DFT results

| Formula | System | Functional | Remark | Result |
|---|---|---|---|---|
| gas-phase reaction AlF3(PH3) → AlF3 + PH3 | - | CCSD(T)//PBE0-D3(BJ) | - | bond dissociation enthalpy at 298 K 78.6 kJ/mol |
| gas-phase reaction Hf(NMe2)4(PH3) → Hf(NMe2)4 + PH3 | - | ωB97M(2)//PBE0-D3(BJ) | not checked against measurements | bond dissociation enthalpy at 298 K 17.2 kJ/mol |
| the gas-phase reaction AuMe(C2Me2) → AuMe + butyne | C2Me2: 2-butyne, butyne: 2-butyne | r²SCAN-D4//PBE0-D3(BJ) | this method missed its lab check | bond dissociation enthalpy at 298 K 124.3 kJ/mol |
| the gas-phase reaction GeH3(NEtMe) → GeH2(NEtMe) + H | - | CCSD(T)//PBE0-D3(BJ) | - | bond dissociation enthalpy at 298 K 336.5 kJ/mol |
| gas-phase reaction SiCl2(OiPr)2 → SiCl2(OiPr) + OiPr | - | r²SCAN-D4//PBE0-D3(BJ) | not checked against measurements | bond dissociation enthalpy at 298 K 473.2 kJ/mol |
| gas-phase reaction Rh(allyl)(CO)2 → Rh(allyl)(CO) + CO | - | CCSD(T)//PBE0-D3(BJ) | not checked against measurements | bond dissociation enthalpy at 298 K 184.4 kJ/mol |
| gas-phase reaction ZnMe(iPr) → ZnMe + iPr | - | r²SCAN-D4//PBE0-D3(BJ) | the same calculation in ωB97M-V missed its lab check | bond dissociation enthalpy at 298 K 235.6 kJ/mol |
| gas-phase reaction WOCl4(thf) → WOCl4 + THF | thf: tetrahydrofuran | CCSD(T)//PBE0-D3(BJ) | - | bond dissociation enthalpy at 298 K 89.0 kJ/mol |
| gas-phase reaction FeCl3 → FeCl2 + Cl | - | r²SCAN-D4//PBE0-D3(BJ) | - | bond dissociation enthalpy at 298 K 285.4 kJ/mol |
| the gas-phase reaction Hf(MeCp)F3 → Hf(MeCp)F2 + F | - | CCSD(T)//PBE0-D3(BJ) | not checked against measurements | bond dissociation enthalpy at 298 K 658.1 kJ/mol |
| gas-phase reaction ZrCl3I → ZrCl2I + Cl | - | r²SCAN-D4//PBE0-D3(BJ) | not checked against measurements | bond dissociation enthalpy at 298 K 480.2 kJ/mol |
| gas-phase reaction RhCl(PF3)2 → Rh(PF3)2 + Cl | - | r²SCAN-D4//PBE0-D3(BJ) | not checked against measurements | bond dissociation enthalpy at 298 K 375.4 kJ/mol |
| gas-phase reaction TiCl3(SMe) → TiCl3 + SMe | - | r²SCAN-D4//PBE0-D3(BJ) | not checked against measurements | bond dissociation enthalpy at 298 K 280.9 kJ/mol |
| gas-phase reaction MnCp(vtms)(CO)2 → MnCp(CO)2 + SiMe3(vinyl) | vtms: vinyltrimethylsilane | ωB97M-V//PBE0-D3(BJ) | this method missed its lab check; unsure, as CCSD(T) disagrees; a ground state's spin is unsure | bond dissociation enthalpy at 298 K 116.6 kJ/mol; Gibbs energy of reaction at 298 K and 1 bar 51 kJ/mol; Gibbs energy of reaction at 500 K and 1 bar 6 kJ/mol; Gibbs energy of reaction at 700 K and 1 bar -39 kJ/mol |
| gas-phase reaction Ti(OMe)4(CO) → Ti(OMe)4 + CO | - | r²SCAN-D4//PBE0-D3(BJ) | not checked against measurements; a ligand is only loosely held | bond dissociation enthalpy at 298 K 6.6 kJ/mol |
| gas-phase reaction SiMe2(NMe2)2 → SiMe2(NMe2) + NMe2 | - | r²SCAN-D4//PBE0-D3(BJ) | not checked against measurements | bond dissociation enthalpy at 298 K 362.8 kJ/mol |
| gas-phase reaction BCl3(thf) → BCl3 + THF | thf: tetrahydrofuran | ωB97M(2)//PBE0-D3(BJ) | this method missed its lab check | bond dissociation enthalpy at 298 K 77.1 kJ/mol |
| gas-phase reaction Se(CF3)Cl → SeCl + CF3 | - | r²SCAN-D4//PBE0-D3(BJ) | - | bond dissociation enthalpy at 298 K 231.0 kJ/mol |
| gas-phase reaction InH2(CF3) → InH(CF3) + H | - | r²SCAN-D4//PBE0-D3(BJ) | not checked against measurements | bond dissociation enthalpy at 298 K 284.1 kJ/mol |
| the gas-phase reaction Cu(hfac)(PEt3) → Cu(hfac) + PEt3 | hfac: hexafluoroacetylacetonato | PBE0-D3(BJ) | this method missed its lab check | bond dissociation enthalpy at 298 K 210.0 kJ/mol; reaction entropy at 298 K and 1 bar 162 J/(mol K) |
| the gas-phase reaction Mo(CO)5(SMe2) → Mo(CO)5 + Me2S | - | ωB97M(2)//PBE0-D3(BJ) | this method missed its lab check | bond dissociation enthalpy at 298 K 144.6 kJ/mol |
| gas-phase reaction BH2Me → BHMe + H | - | PBE0-D3(BJ) | not checked against measurements | bond dissociation enthalpy at 298 K 418.1 kJ/mol; reaction entropy at 298 K and 1 bar 115 J/(mol K) |
| gas-phase reaction GeCl(NH2)3 → GeCl(NH2)2 + NH2 | - | ωB97M-V//PBE0-D3(BJ) | not checked against measurements | bond dissociation enthalpy at 298 K 361.8 kJ/mol; Gibbs energy of reaction at 298 K and 1 bar 310 kJ/mol; Gibbs energy of reaction at 500 K and 1 bar 275 kJ/mol; Gibbs energy of reaction at 700 K and 1 bar 240 kJ/mol |
| gas-phase reaction AlMeCl2 → AlMeCl + Cl | - | ωB97M-V//PBE0-D3(BJ) | not checked against measurements | bond dissociation enthalpy at 298 K 503.8 kJ/mol; Gibbs energy of reaction at 298 K and 1 bar 463 kJ/mol; Gibbs energy of reaction at 500 K and 1 bar 435 kJ/mol; Gibbs energy of reaction at 700 K and 1 bar 406 kJ/mol |